RPBE ΔSCF on r2SCAN+rVV10 geometries predicts that a surface Co atom (bonded to 9 Co, and to C and W of the adsorbate; 0.1 Å above the adsorbate-free surface's top heavy atom; one of 2 alike) beside intact adsorbed W(CO)6 on bare (0001)-oriented cobalt surface (areal coverage of 1.19 per square nanometer) (remark: its lab check passed, but had no case like this; at best metastable, as a reacted form is lower; about the mean of a spin-split line) has a Co 2p3/2 CLS relative to the substrate component of 0.11 eV.